Calculated properties

ZrTi₅C₆ [P-3m1]
functional: PBEsol
DOS within ~0.4 eV of E_F: 0.164 states/eV per atom